First-principles data

According to rev-vdW-DF2, the reaction Ti(CH3)Cl3* → Ti(CH3)Cl2* + Cl* on Al-terminated Al3Ti(110) precovered with 17.1 Al per nm² (1.4 nm² cell) (remark: DFT didn't follow the whole path) has a Ti-Cl bond length in the transition state (breaking bond) of 2.83 Å, a transition-state imaginary-mode wavenumber with immobile slab atoms, sign dropped of 19 1/cm, a net atomic Bader charges summed over the adsorbate in the transition state of -0.83 e and a ZPE correction to the forward barrier of -0.01 eV.
According to rev-vdW-DF2, the reaction Ti(N(CH3)2)2(NH2)Cl* + H* → Ti(N(CH3)2)2(NH2)* + HCl* on N/Ti-terminated TiN(100) (remark: the saddle is only one stage's, and another may be higher; freeing the products takes more than this barrier; DFT didn't follow the whole path; a reactant or product has no intact minimum) has a Ti-Cl bond length in the transition state (breaking bond) of 2.44 Å, a Cl–H distance in the transition state, forming bond of 1.56 Å, a transition-state imaginary-mode wavenumber with immobile slab atoms, sign dropped of 479 1/cm, a net atomic Bader charges summed over the adsorbate in the transition state of -0.57 e and a ZPE correction to the forward barrier of -0.12 eV.